1. monoclinic ZrO2, complex of Ge incorporated on the Zr sublattice and a F interstitial, charge 0, spin 1/2, about C1 symmetry, nucleus: Zr with 7 O at 2.08 to 2.36 Å and 1 F at 2.15 Å, 2.21 Å from the atom with the most spin: DD-PBE0 on HSE06 geometries (remark: a lower, rearranged state exists; the sign means little, as η is near 1) quadrupole interaction constant eQV_zz/h for zirconium-91 -27.6 MHz
2. ordered Hf0.5Zr0.5O2 [Pc], Y incorporated on the Hf sublattice, polar orthorhombic phase, Hf and Zr in alternate (001) planes, charge 0, spin 1/2, about C1 symmetry, nucleus: Zr with 7 O at 2.03 to 2.29 Å, 2.29 Å from the atom with the most spin: DD-PBE0 on HSE06 geometries (remark: a lower, rearranged state exists; the defect's images may have set the spin's place) quadrupole interaction constant eQV_zz/h for zirconium-91 -36.8 MHz, net unpaired spin inside the atomic Voronoi polyhedron -0.005 electrons